formula	case	functional	remark	oxygen-17 quadrupolar coupling C_Q [MHz]	EFG asymmetry parameter η
low-density amorphous structure of InGaZnO4 at 5.53 grams per cubic centimetre	O atom (bonded to 3 In and 1 Ga; 3.67 Å from the defect) at an O vacancy holding one H (charge +1; as H on metal; the missing O was bonded to 3 In and 1 Ga; nearest metals Ga at 1.9 Å, In at 2.5 Å, In at 2.5 Å, In at 2.6 Å and Ga at 3.3 Å)	r2SCAN	such values missed their lab check; a learned potential made the glass	1.52	0.53